Simulation summary

* tetragonal ZrGeTe (space group P4/nmm, #129), (100)-oriented surface, 11.6 Å thick film: GGA-PBEsol E_vac − E_F 4.2 eV
* tetragonal YTiSi (space group P4/nmm, #129), (100)-oriented surface, 10.1 Å thick film: GGA-PBE mean nearest-neighbour (NN) spacing 2.739 Å, geometric slab thickness excluding atomic radii 8.026 Å, shortest interatomic distance 2.589 Å
* zinc-blende gallium antimonide, (110)-oriented surface, 13.0 Å thick film: GGA-PBEsol mean nearest-neighbour (NN) spacing 2.638 Å, geometric slab thickness excluding atomic radii 11.37 Å, shortest interatomic distance 2.623 Å
* LiGaTe2, (11-20) film, about 11 Å thick (on the ordered crystal's own axes): vdW-DF-C09 valence band maximum below the vacuum level 5.1 eV